First-principles data

Crystal	Symmetry	System	Functional	Result
SrPt3	R-3m	-	hybrid DFT (HSE06)	D(E) averaged from about 0.4 eV below to about 0.4 eV above EF 0.446 states/eV per atom
Fe2Co	I4/mmm	Ni substituting for Co, 1 in 9	DFT (r2SCAN)	D(E) averaged from about 0.4 eV below to about 0.4 eV above EF 0.460 states/eV per atom; spin polarization near the Fermi level -43.49 %; total spin magnetic moment of the cell 66.81 μ_B; largest local magnetic moment (spin contribution) 2.974 μ_B
Ti3Co2Al3	P-62m	neutral titanium-on-aluminum antisite (Ti_Al), calculated in a cell of 24 atoms	HISS	D(E) averaged from about 0.4 eV below to about 0.4 eV above EF 0.371 states/eV per atom
Pt2Ag3	R-3m	-	DFT (PBEsol)	D(E) averaged from about 0.4 eV below to about 0.4 eV above EF 0.394 states/eV per atom
Ba8Te2SeSI4	Immm	-	SG4	D(E) averaged from about 0.4 eV below to about 0.4 eV above EF 0.421 states/eV per atom
δ-Al3Ni2	P-3m1	-	GAM	D(E) averaged from about 0.4 eV below to about 0.4 eV above EF 0.314 states/eV per atom
Ta5Mo3	I4mm	W substituting for Ta (site 1 of 4), 1 in 20	hybrid DFT (HSE06)	D(E) averaged from about 0.4 eV below to about 0.4 eV above EF 0.694 states/eV per atom
Nb3Te	Pm-3n	arsenic incorporated on the niobium sublattice (As_Nb), 8.33% As substitution	DFT (PBEsol)	D(E) averaged from about 0.4 eV below to about 0.4 eV above EF 0.605 states/eV per atom
SrMo8C9	Cc	middle dopant pair	hybrid DFT (HSE06)	D(E) averaged from about 0.4 eV below to about 0.4 eV above EF 0.350 states/eV per atom
La2NTe	Cccm	neutral tellurium vacancy defect (v_Te), calculated in a cell of 32 atoms	DFT (PBEsol)	D(E) averaged from about 0.4 eV below to about 0.4 eV above EF 0.615 states/eV per atom
Sr2Ni4SnAs3	P-4m2	bismuth incorporated on the tin sublattice (Bi_Sn), substitution level 1/4	HSE12s	D(E) averaged from about 0.4 eV below to about 0.4 eV above EF 0.423 states/eV per atom
MnFe2ZnN	P4/mmm	neutral nitrogen vacancy defect (v_N), calculated in a cell of 30 atoms	hybrid DFT (HSE06)	D(E) averaged from about 0.4 eV below to about 0.4 eV above EF 0.256 states/eV per atom; spin polarization near the Fermi level -39.84 %; total spin magnetic moment of the cell 54.84 μ_B; largest local magnetic moment (spin contribution) 3.700 μ_B
Cr2Ir	Fd-3m	-	vdW-DF-cx+U	D(E) averaged from about 0.4 eV below to about 0.4 eV above EF 0.677 states/eV per atom
WSn3S4Se4	R3m	neutral tin vacancy defect (v_Sn), calculated in a cell of 48 atoms	DFT (r2SCAN)	D(E) averaged from about 0.4 eV below to about 0.4 eV above EF 0.304 states/eV per atom
Sc12TiIn3	P4/mmm	Al substituting for In (site 1 of 2), 1 in 6	hybrid DFT (HSE06)	D(E) averaged from about 0.4 eV below to about 0.4 eV above EF 1.024 states/eV per atom
ε-dititanium nitride	-	niobium incorporated on the titanium sublattice (Nb_Ti), substitution level 1/16	DFT (PBEsol)	D(E) averaged from about 0.4 eV below to about 0.4 eV above EF 0.496 states/eV per atom